Calculated properties

[PBEsol] Fe3PtNi4 in C2/m: minimum first-shell distance around Fe = 2.453 angstrom, maximum first-shell bond length around iron = 2.651 angstrom
[HSE06] NaAgBaFeV₂O₈ in No. 156 (remark: doubtful: a missing or small moment may come from starting with too little spin, or none): minimum first-shell distance around Fe = 1.987 angstrom, maximum first-shell bond length around iron = 1.992 angstrom
[r2SCAN] NiFe₂Se₄ in No. 12 (remark: doubtful): minimum first-shell distance around Fe = 2.451 angstrom, maximum first-shell bond length around iron = 3.030 angstrom
[PBEsol] Ti₇Fe₄Co₂ in No. 12: minimum first-shell distance around Fe = 2.347 angstrom, maximum first-shell bond length around iron = 2.913 angstrom
[r2SCAN] Hf₅Fe in No. 12: minimum first-shell distance around Fe = 2.553 angstrom, maximum first-shell bond length around iron = 2.553 angstrom
[PBEsol] Fe₂Pt in No. 12: minimum first-shell distance around Fe = 2.434 angstrom, maximum first-shell bond length around iron = 3.060 angstrom
[PBEsol] Fe₆Si in No. 166 (remark: doubtful): minimum first-shell distance around Fe = 2.386 angstrom
[PBEsol] Fe₂Pd₂Ni₅ in No. 12: minimum first-shell distance around Fe = 2.425 angstrom, maximum first-shell bond length around iron = 2.692 angstrom